1. SnTiBa2O6 (Pmm2), ε_[001] = -1.6%, uniaxial: PET-OMAD-S (machine-learned potential) volume 13.3 A^3/atom
2. AlGaB4N6 (Pm), -1% biaxial strain in the (001) plane: GLLB-SC calculated direct band gap 4.804 eV
3. PtSSe, sheet, +1.5% biaxial strain in its plane: r2SCAN meta-GGA ionisation energy 6.17 eV
4. Al2Ni9V (P4/mmm): DFT (PBE) E_f -0.40 eV/atom